First-principles data

Compound, Space group, Method, Result
Ti2Si2O7, "C2/m, #12", hybrid DFT (HSE06), computed VBM–CBM gap 3.2 eV
Ba2AgAu2 (100), "C2/m, #12", DFT (r2SCAN), work function φ 2.5 eV